DFT results

r2SCAN meta-GGA gives TiPtCuGa [F-43m] (remark: elastically unstable) a density ρ of 10.9 g/cm3. r2SCAN meta-GGA predicts that Cu2AuSn [Ama2] has a plasma frequency ωp of 6.42 eV, an RMS Fermi velocity of 9.96 ×10⁵ m/s, an interconnect figure of merit ρλ of 12.1 ×10⁻¹⁶ Ω m², a lowest free-carrier plasma energy of 6.16 eV, a maximum Drude plasma frequency of 6.73 eV and a resistivity–mean free path product along the best axis of 10.9 ×10⁻¹⁶ Ω m². r²SCAN+rVV10 gives K2LiInAs2 [Cmce] a ΔE(VB1–VB2) of 0.03 eV. r2SCAN meta-GGA gives HfAuSi [C2/m] a plasma frequency ωp of 3.59 eV, an RMS Fermi velocity of 4.93 ×10⁵ m/s, an interconnect figure of merit ρλ of 20.4 ×10⁻¹⁶ Ω m², a lowest free-carrier plasma energy of 3.07 eV, a maximum Drude plasma frequency of 4.19 eV and a resistivity–mean free path product along the best axis of 15.3 ×10⁻¹⁶ Ω m². r2SCAN meta-GGA gives MgCuAgAu [F-43m] a shear modulus G of 23.0 GPa, an E-modulus of 64.4 GPa, a lateral contraction ratio ν of 0.40, a density ρ of 10.3 g/cm3, a K of 109 GPa and an elastic anisotropy index Aᵁ of 23. r2SCAN meta-GGA predicts that Ni5Cu2Sb [I4/mmm] has a Cu-site Vzz of 0.78 ×10²¹ V/m², an EFG asymmetry parameter η at the Cu site of 0.00, an absolute value of eQV_zz/h at the copper nucleus of 4.14 MHz, a maximum copper nuclear quadrupole resonance (NQR) frequency of 2.07 MHz, a Sb-site Vzz of -1.45 ×10²¹ V/m² and an EFG asymmetry parameter η at the Sb site of 0.00. HSE06 hybrid DFT gives YRhBi2 [P4/nmm] a magnitude of the largest Rh magnetic moment within atomic spheres of 0.59 μB. r²SCAN+U shifted to the HSE06 gap gives MgGe4V8O16F8 [P1] a refractive index at 589 nm for light polarized at 37° to a of 1.82, a refractive index at 45° from [001] at a wavelength of 589 nm of 2.17 and a principal refractive index at 589 nm (37° from b) of 2.92.